Simulation summary

[r2SCAN+rVV10] Ga2S3 (monolayer, structure type α-In2Se3), at -4% biaxial strain, uniform polarization reversal at fixed lattice, starting with the fourfold metal below and sixfold above, s is the path length over all atoms (remark: not checked against measurements): height of the middle anion above the metals' mean at s = 2.17 Å = 0.00 Å